DFT results

When one Nb atom on a perfect, vacancy-free 1T-PtSe₂ ML sheet (freestanding) is calculated with r2SCAN+rVV10 (remark: not checked against measurements; may not be converged), the permeation barrier across the sheet, referenced to the landing site is 1.13 eV.
We ran HSE06-D3(BJ)//r2SCAN+rVV10 with a ωB97M-V cluster correction on the etch step (*O)3SiF + PF3(g) → (*O)2SiF2 + *OPF2 (PF3 breaking the Si-O back bond) on amorphous SiO2 with 4.1 OH per nm² (at the Si that starts bonded to F at 1.58, O at 1.60, O at 1.61 and O at 1.63 Å, whose 1.63 Å bond breaks, 1.45 nm² cell) (remark: not checked against measurements; one patch of a glass that a learned potential made; one site of one small amorphous model; the reference surface relaxed to a lower form; the surface is metastable, as it has a lower form) and found that its initial-state adsorption energy Ead (negative for binding) is -0.44 eV and its product energy minus the sum of the isolated reactant energies is -1.26 eV.
We ran PBEsol + Kubo-Greenwood on the amorphous phase of Ir₆₅B₃₅ (melt-quench model, fixed atomic positions) (remark: the same calculation in r2SCAN missed its lab check on glasses; a learned potential made the glass) and found that its ρ0 is 136 uOhm cm.
We ran DFT-r2SCAN on an In atom (bonded to 5 O at 2.08 to 2.21 Å) in amorphous In-Ga-Zn oxide (In:Ga:Zn = 10:1:1) (defect-free, quenched sample 1) (remark: such values missed their lab check, which had only other elements; a learned potential made the glass) and found that its ¹¹⁵In quadrupole coupling C_Q (eQV_zz/h) is -201 MHz and its asymmetry ηQ of the quadrupole coupling tensor is 0.74.
When polar orthorhombic (Pca21) Hf₀.₅Zr₀.₅O₂ with In on 12.5% of the cation sites and Ta on 12.5% of the cation sites (zero stress, one Hf₁₂Zr₁₂In₄Ta₄O₆₄ special quasirandom structure (SQS)) is calculated with DFT (LDA) (remark: not checked against measurements), the BH is 215 GPa and the arithmetic mean of the Voigt and Reuss shear moduli is 108 GPa.
We ran RPBE//rev-vdW-DF2 on the surface reaction SiHF₂_ads → SiHF_ads + F_ads on single-crystal Mo(111) (remark: not checked against measurements) and found that its ΔEr (each adsorbed species calculated separately) is -0.25 eV.
We ran LAK on r2SCAN geometries on 3C-SiC (space group F-43m) with 0.926% of the C atoms replaced by In (4.5×10²⁰ cm⁻³) (periodically repeated neutral dopants, lattice constants fixed at the undoped r2SCAN values, no SOC) (remark: not checked against measurements) and found that its calculated doping-induced change in the separation of the host-like conduction and valence band edges is 0.059 eV.
We ran B3LYP-D4/C-PCM with no outer waters on aqueous [Au(C3H4N2)(H2O)]⁺ (linear, singlet, ligand bound by 1 ring N, protonated at ring N; ligand, in any protonation state: imidazole) and found that its largest harmonic wavenumber is 3779 cm⁻¹.
We ran r2SCAN+rVV10 on a slab model of the antipolar orthorhombic Pbca HfO₂ (210) surface (free-standing, 12 cation layers) (indexed with a = 10.0 Å, b = 5.2 Å, c = 5.0 Å, no adsorbates) (remark: not checked against measurements) and found that its avg. cation Bader charge, cation layer no. 1 from surface, avg. of both faces is 2.57 e, its avg. cation Bader charge, cation layer no. 2 from surface, avg. of both faces is 2.64 e, its avg. cation Bader charge, cation layer no. 3 from surface, avg. of both faces is 2.66 e, its avg. cation Bader charge, cation layer no. 4 from surface, avg. of both faces is 2.66 e, its avg. cation Bader charge, cation layer no. 5 from surface, avg. of both faces is 2.66 e and its avg. cation Bader charge, cation layer no. 6 from surface, avg. of both faces is 2.66 e.
When the gas-phase dissociative ionization e⁻ + HfH(NMe2)2 → HfH(NMe2) + NMe2⁺ + 2 e⁻ is calculated with r2SCAN-D4//ωB97X-D3(BJ) (remark: not checked against measurements; the spin-orbit correction may lower a closed shell slightly too much; a ground state's spin is unsure; the ion is taken intact, though it has a lower isomer), the thermodynamic energy threshold E_thr at 0 K is 12.66 eV.
We ran DD-RSH-CAM on a Li interstitial in c-In₂O₃ and found that its d_min(Li–O), q = +1 is 1.82 angstrom.
When an isolated pair of neutral Ge and Sb atoms (lowest electronic state found, head-on collision, by centre-of-mass energy) is calculated with scalar-relativistic ωB97M-V (remark: not checked against measurements), the minimum approach distance at an energy of 1000 eV is 0.652 angstrom and the minimum approach distance at an energy of 3000 eV is 0.4645 angstrom.
When gaseous TaCl2(NMe2) (name: dichloro(dimethylamido)tantalum) is calculated with B2GP-PLYP-D3(BJ)//ωB97X-D3(BJ) (remark: a ground state's spin is unsure), the triplet energy relative to the singlet (without ZPE) is 0.09 eV.
When the aqueous equilibrium [TiO(OH)4]²⁻ + H3PO4 ⇌ [Ti(PO4)(OH)3(H2O)]²⁻ + H2O (ligand, in any protonation state: phosphate) is calculated with r2SCAN-D4/SMD//B3LYP-D4 with no outer waters (remark: not checked against measurements, and ωB97M-V/SMD's mean absolute error on binding constants is 8.1 log units), the log10(Keq) at T = 25 °C is 23.1.
When Co(tmeda) adsorbed on Co/Si-terminated CoSi2(110) (tmeda: tetramethylethylenediamine) is calculated with rev-vdW-DF2, the net atoms-in-molecules (AIM) charge of the adsorbate is 0.15 e, the adsorbate-induced work function change, one adsorbate per 1.21 nm² is -1.56 eV and the highest harmonic wavenumber of the adsorbate is 3033 cm⁻¹.
When a near-interfacial germanium vacancy in a SiO₂/Si₀.₇₅Ge₀.₂₅ heterostructure ((001) orientation, Si₀.₇₅Ge₀.₂₅ strained to match Si) (distance into Si₀.₇₅Ge₀.₂₅ from interface 1: 0.5 Å, first coordination shell of 1 Ge and 3 Si) is calculated with DFT-r2SCAN (remark: one site in one model; shallow levels aren't counted; includes a wider rearrangement of the stack), the stable charge state q for EF anywhere in the Si₀.₇₅Ge₀.₂₅ band gap is 0.00 e.